First-principles data

* film of Ta2N(10-10) (P-31m) on GaPO4(10-10) (P3121): r2SCAN+rVV10 interface dipole 0.30 eV
* film of BaTiO3(100) (P4mm) on SnF3(100) (Fm-3m): r2SCAN+rVV10 interface dipole -1.32 eV
* film of NbP(001) (I41md) on Cs2PbCl6(100) (Fm-3m): r2SCAN+rVV10 interface dipole 0.32 eV
* P63/mmc Nb2GaC(0001) on P3221 SiO2(10-10): r2SCAN+rVV10 interface dipole 0.84 eV